Task: estimate the one-shot HSE06 on r2SCAN+rVV10 orbitals and geometries result for a slab model of the monoclinic HfO2 (001) surface (P21/c, free-standing, 6 cation layers) (before adsorption) (remark: not checked against measurements; the k-mesh can miss a band edge).
Answer: ionization energy averaged over both surfaces 8.17 eV, EA (average of both surfaces) 2.78 eV and theoretical band gap E_g (counting any surface states) 5.39 eV

Q: What does HSE06 on r2SCAN+rVV10 geometries give for a free-standing (010) film of 6 cation layers cut from polar orthorhombic (Pca21) Hf0.5Zr0.5O2 (polar axis c, Hf and Zr in alternate planes, with 2 H2O taken up on each face per 27 Å² cell) (remark: this method missed its lab check; sensitive to the arrangement of H; the k-mesh can miss a band edge)?
A: The mean bulk-based ionization potential (IP) of the top and bottom surfaces is 7.80 eV.

Q: What does one-shot HSE06 on r2SCAN+rVV10 orbitals and geometries give for a slab model of the antipolar orthorhombic Pbca ZrO2 (001) surface (free-standing, 2 cation layers) (10.1 x 5.3 x 5.1 Å reference cell for hkl, uncovered surfaces) (remark: not checked against measurements; the film left that phase as it relaxed, and what it became depends on the search; the k-mesh can miss a band edge)?
A: The ionization energy averaged over both surfaces is 8.28 eV, the EA (average of both surfaces) is 2.68 eV and the theoretical band gap E_g (counting any surface states) is 5.60 eV.

Task: estimate the one-shot HSE06 on r2SCAN+rVV10 orbitals and geometries result for a free-standing (110) film of 7 cation layers cut from zinc blende (F-43m) ZnO (4.5 x 4.5 x 4.5 Å reference cell for hkl, uncovered surfaces) (remark: this method missed its lab check; the k-mesh can miss a band edge).
Answer: mean bulk-based ionization potential (IP) of the top and bottom surfaces 7.28 eV